Computed values

Compound; Space group; Case; Method; Remark; Result; expt.
Pb6 S7 Sn1; R-3; -; rSCAN; -; theoretical minimum direct band gap 0.323 eV; -
O5 Re1 Sc2; P4/n; -; HSE06 hybrid DFT; -; theoretical minimum direct band gap 1.450 eV; -
Al1 Ga2 O6 Sc1; Cm; -; DFT (PBEsol); -; electron effective mass 0.36 mₑ; -
La1 Sm1; R-3m; -; DFT (PBEsol); -; magnetization M 3.26 μB per atom; -
α-GaN; -; -1% [1-100] uniaxial strain; DFT (PBEsol); -; "lattice parameter along the a axis 3.160 Å; c-axis lattice parameter 5.192 Å; density 6.151 g/cm³; average nearest-neighbor distance ⟨dNN⟩ 1.938 Å; shortest bond length from Ga to its first coordination sphere 1.938 Å; maximum first-shell bond length around gallium 1.951 Å"; "unstrained GaN (hexagonal, P63mc): a = 3.189, c = 5.182 Å (300 K); unstrained GaN (wurtzite, P63mc): density = 6.15 g/cm³ (300 K)"
O3 Sr1 Ti1; P6_3/mmc; -; DFT (PBEsol); -; lowest zone-centre optic mode frequency (negative when imaginary) -105.2 cm⁻¹; -
rutile NbO2; P42/mnm; -; DFT (PBEsol); -; D(E) averaged from about 0.2 eV below to about 0.2 eV above EF 0.501 states/eV per atom; -
Co2PBr; P3m1; -; rev-vdW-DF2; -; volume per atom 18.1 Å³ per atom; -
Lu3Ni11C4; P6/mmm; -; DFT (PBE); -; magnetization M 0.00 μB per atom; -
Cs2Ga2SO3; R-3m; -; DFT-LDA; -; "polycrystalline shear modulus in the Voigt-Reuss-Hill approximation 24.54 GPa; E_VRH 65.99 GPa; C11 136.8 GPa; C12 61.96 GPa; C13 38.80 GPa"; -
ordered In0.5Ga0.5Se; P3m1; ε_biax = +0.75% in the (0001) plane; r2SCAN+D3(BJ); -; electron effective mass 0.12 mₑ; -
Bi1 Ge1 Sb1 Te4; -; 2D sheet, uniaxial strain of +3% parallel to the shortest primitive vector; DFT (PBEsol); doubtful; valence band maximum below the vacuum level 4.66 eV; -
Be2 Ge1; Fm-3m; ε_biax = +1.5% in the (110) plane; MACE-MPA-0 (machine-learned potential); -; lowest zone-centre optic mode frequency (negative when imaginary) 264.8 cm⁻¹; -
Ag2 Ni1 Pt1 Si4; Pm; -; MACE-MPA-0 (machine-learned potential); -; bulk modulus 76 GPa; -
Cl2 Co1; -; 2D sheet; HSEsol; -; magnetization M 1.00 μB per atom; -
Mo2RuCuAl8; Pmm2; +2% biaxial strain in the (001) plane, other dimensions held; r2SCAN meta-GGA; -; "average nearest-neighbor distance ⟨dNN⟩ 2.597 Å; shortest bond length from Ru to its first coordination sphere 2.499 Å; maximum first-shell bond length around ruthenium 2.837 Å"; -